Simulation summary

Calculations on an alpha-CsCl(110) slab (space group Pm-3m) (slab thickness = 8.4 Å) with r²SCAN yield a ⟨d<sub>NN</sub>⟩ of 3.555 Å, a geometric slab thickness excluding atomic radii of 5.782 Å and a separation of the closest pair of atoms of 3.554 Å.